DFT results

C17H15NO4 [P1] / rVV10 (remark: doubtful: the cell isn't fully relaxed) / hole effective mass (harmonic mean over directions): 5.892 mₑ
C6H4BClF3AsO2 [C2/c, #15] / LDA (remark: doubtful) / hole effective mass (harmonic mean over directions): 8.813 mₑ
cesium indium iodide (CsIn4I5) [R-3m, #166] / WC / hole effective mass (harmonic mean over directions): 0.443 mₑ / Hill shear modulus: 6.99 GPa / Hill Young's modulus E_H: 18.78 GPa / second-order elastic constant C11: 29.96 GPa / second-order elastic constant C12: 11.65 GPa
Ag2CuPO4 [P1, #1], [001] axis strained by +1.6%, remaining dimensions unchanged / GGA-PBEsol / hole effective mass (harmonic mean over directions): 2.373 mₑ / strain energy: 0.613 meV atom⁻¹ / uniaxial stress σ (positive in tension): 1.399 GPa
strontium copper oxide (SrCu2O4) [I4_1/a, #88], [110], [001] shear strain component = +3.6% / GGA-PBEsol (remark: doubtful: two programs disagree under PBEsol) / hole effective mass (harmonic mean over directions): 5.002 mₑ
zinc selenide (ZnSe) [P6_3mc, #186], in the ZnS lattice / r²SCAN / hole effective mass (harmonic mean over directions): 0.323 mₑ; vs lab value: unstrained ZnSe (zincblende, F-43m): hole mass 0.6 m_e (300 K)
hemusite (Cu6SnMoS8) / LDA / hole effective mass (harmonic mean over directions): 0.489 mₑ
scandium aluminum oxide (ScAlO3) [P2_1/m, #11] / r²SCAN (remark: doubtful) / hole effective mass (harmonic mean over directions): 2.259 mₑ
Cd4Te2SSe [Cm, #8] / r²SCAN / hole effective mass (harmonic mean over directions): 0.287 mₑ
niobium molybdenum oxide (Nb2MoO8) [Cmm2, #35], in the V2MoO8 lattice / r²SCAN (remark: doubtful) / hole effective mass (harmonic mean over directions): 2.214 mₑ
C18H24N2O4 [P-1], at 1 GPa / rVV10 (remark: doubtful: the cell isn't fully relaxed) / hole effective mass (harmonic mean over directions): 1.453 mₑ
sodium beryllium zinc phosphide (NaBe2Zn2P3) [R-3m, #166], ordered R-3m structure with 100% unlike-atom pairs / r²SCAN / hole effective mass (harmonic mean over directions): 0.331 mₑ / median photon energy of the optical transitions: 4.692 eV / energy difference ΔE with respect to the R-3m arrangement having 67% dissimilar-atom pairs: -21.08 meV atom⁻¹
naphthalene (C10H8), pressure: 1 GPa / r2SCAN+D3(BJ) / hole effective mass (harmonic mean over directions): 2.026 mₑ
lead tin magnesium selenide (Pb2SnMg2Se5) [I4mm, #107] / TPSS / hole effective mass (harmonic mean over directions): 0.228 mₑ
CsHS [P2_1/m, #11] / GGA-PBEsol (remark: doubtful) / hole effective mass (harmonic mean over directions): 1.096 mₑ
CTe2 [Pbcn, #60], +2.4% equibiaxial strain in (001), other strain components zero / r2SCAN+D3(BJ) / hole effective mass (harmonic mean over directions): 0.570 mₑ / strain energy: 1.879 meV atom⁻¹ / average in-plane stress (tensile positive): 0.324 GPa